## Be2SiGeAs4 (I-4)
PBE results
formation energy: -0.2 eV per atom

## CsCl-type CaTl (Pm-3m, #221), substitutional hafnium impurity at the calcium site (Hf_Ca), doped with 12.5% hafnium
PBEsol results
remark: doubtful
density of states within about 0.4 eV of the Fermi level: 0.566 states/eV per atom